Computed values

β-gallium oxide by r2SCAN+rVV10 → energy separation to the next conduction band at the CBM 3.37 eV, minimum VB1–VB2 splitting over states near the VBM 0.18 eV, lowest hole effective mass in any crystal direction 2.30 m_e, mh* along the heaviest direction 5.92 m_e, absolute VBM offset between spin channels 0.00 eV, energy separation to the next band at the valence band maximum 0.52 eV
SiO2 [I-42d] by r2SCAN+rVV10 → energy separation to the next conduction band at the CBM 3.08 eV, minimum VB1–VB2 splitting over states near the VBM 0.00 eV, lowest hole effective mass in any crystal direction 4.62 m_e, mh* along the heaviest direction 6.03 m_e, absolute VBM offset between spin channels 0.00 eV, energy separation to the next band at the valence band maximum 0.00 eV
strontium zinc oxide [Pnma, no. 62] by r2SCAN+rVV10 → energy separation to the next conduction band at the CBM 1.64 eV, minimum VB1–VB2 splitting over states near the VBM 0.00 eV, lowest hole effective mass in any crystal direction 0.82 m_e, mh* along the heaviest direction 37.71 m_e, absolute VBM offset between spin channels 0.00 eV, energy separation to the next band at the valence band maximum 0.01 eV
ordered Mg0.2Zn0.8O [P3m1, no. 156] by r2SCAN meta-GGA → energy separation to the next conduction band at the CBM 0.71 eV, minimum VB1–VB2 splitting over states near the VBM 0.00 eV, lowest hole effective mass in any crystal direction 1.46 m_e, absolute VBM offset between spin channels 0.00 eV, energy separation to the next band at the valence band maximum 0.00 eV